Calculations on Sn substituting for Zn (8-fold site) in Au5AgZn4 (space group P4/mmm) (1 in 16) with r²SCAN+rVV10 yield an average DOS within approximately ±0.4 eV of the Fermi level of 0.246 states/eV per atom.
With SCAN+rVV10, we obtain for a neutral vacant N site (Va<sub>N</sub>) in tetragonal Mg<sub>6</sub>In<sub>2</sub>N (space group P4/mmm, No. 123) (calculated in a cell of 36 atoms) an average DOS within approximately ±0.4 eV of the Fermi level of 0.337 states/eV per atom.
Calculations on tetragonal Ti<sub>3</sub>RuCu<sub>2</sub> (space group P4/mmm, No. 123) with r2SCAN yield an average DOS within approximately ±0.4 eV of the Fermi level of 0.754 states/eV per atom, a spin polarisation of the electronic states near the Fermi level of 0.08 % and a highest spin magnetic moment among all atomic sites of 0.863 Bohr magnetons.
With HSE06, we obtain for orthorhombic Sr<sub>2</sub>Au<sub>3</sub>AgAl<sub>4</sub> (space group C222, No. 21) an average DOS within approximately ±0.4 eV of the Fermi level of 0.401 states/eV per atom.